wurtzite-type GaN doped with beryllium on 8.33% of the cation sites and oxygen on 8.33% of the anion sites, stress-free, one quasi-random Ga44Be4N44O4 cell, uniform polarization reversal through the layered hexagonal structure; r²SCAN+rVV10 (remark: not checked against measurements); barrier height for polarization switching: 436.9 meV per formula unit; energy offset of the reversed-polarization state from the starting state, without dopant migration: 1.9 meV per formula unit; c-axis spontaneous polarization, half the polarization change on switching: 133.0 μC cm⁻²
amorphous InGaZnO4 (a-InGaZnO4), O atom (bonded to 2 Ga and 1 Zn; 3.09 Å from the defect) at an O vacancy (charge +2; the missing O was bonded to 2 Ga and 1 Zn; nearest metals Zn at 1.6 Å, Ga at 2.3 Å, Ga at 2.3 Å, Ga at 2.6 Å and Ga at 3.2 Å); LAK on r²SCAN geometries (remark: such values missed their lab check; a learned potential made the glass; the sign means little, as η is near 1); oxygen-17 quadrupolar coupling C_Q: -3.73 MHz